Simulation summary

[LDA] Cs2FeGaS4 in C2, +3% biaxial strain in the (001) plane, other dimensions held (remark: doubtful): hole effective mass (harmonic mean over directions) = 2.595 m_e
[PBEsol] W2MoO9 in No. 65, -1.5% biaxial strain in the (001) plane (remark: doubtful: the gap is so narrow that the bands may be inverted): hole effective mass (harmonic mean over directions) = 1.854 m_e
[PBEsol] Ge2PBr, two-dimensional (2D) nanosheet, +1% biaxial strain in its plane (remark: doubtful): hole effective mass (harmonic mean over directions) = 0.280 m_e
[r2SCAN] κ-Al2O3, +2.4% biaxial strain in the (010) plane, other dimensions held (remark: doubtful): hole effective mass (harmonic mean over directions) = 2.797 m_e
[LDA] SnSi7C8 in No. 8, +1.5% shear strain between [001] and [010]: hole effective mass (harmonic mean over directions) = 0.719 m_e, strain-induced change in total energy = 1.366 meV atom⁻¹, shear stress = 2.736 GPa
[PBE] MnI2, two-dimensional (2D) nanosheet, -1% uniaxial strain along a shortest lattice vector: hole effective mass (harmonic mean over directions) = 0.556 m_e, largest local spin magnetic moment μ_spin = 4.200 μB
[PBE] GaAlS3 in No. 9, -1.5% biaxial strain in the (001) plane: hole effective mass (harmonic mean over directions) = 1.398 m_e
[r2SCAN] Zr6TiGeO16 in No. 5, -2.4% biaxial strain in the (001) plane: hole effective mass (harmonic mean over directions) = 2.010 m_e, strain-induced change in total energy = 10.53 meV atom⁻¹, average in-plane stress (tensile positive) = -6.344 GPa
[PBEsol] CdAl2S4 in No. 82, at 4 GPa (remark: doubtful): hole effective mass (harmonic mean over directions) = 0.524 m_e
[LAK] Ga6AlSb7 in No. 44, at 3 GPa: hole effective mass (harmonic mean over directions) = 0.097 m_e
[PBEsol] Zn4Se3Te in No. 156: hole effective mass (harmonic mean over directions) = 0.243 m_e, Hill-averaged shear modulus GH = 26.58 GPa, polycrystalline Young's modulus (Hill) = 69.49 GPa, C11 = 97.46 GPa, C12 = 44.79 GPa
[vdW-DF-C09] tetragonal MgH2, at 16 GPa: hole effective mass (harmonic mean over directions) = 0.879 m_e
[PBEsol] ScBa2TaO6 in Pmm2 (remark: doubtful): hole effective mass (harmonic mean over directions) = 1.600 m_e
[PBE+D3] CuAu-ordered Ga2PAs, +1.6% biaxial strain in the (001) plane, other dimensions held: hole effective mass (harmonic mean over directions) = 0.099 m_e, strain-induced change in total energy = 5.632 meV atom⁻¹, average in-plane stress (tensile positive) = 2.467 GPa
[PBEsol] Al2AsSb in No. 31, -4.5% uniaxial strain along [010], other dimensions held (remark: doubtful): hole effective mass (harmonic mean over directions) = 0.311 m_e
[r2SCAN+D3(BJ)] Mg3SeTe2 in No. 156: hole effective mass (harmonic mean over directions) = 0.595 m_e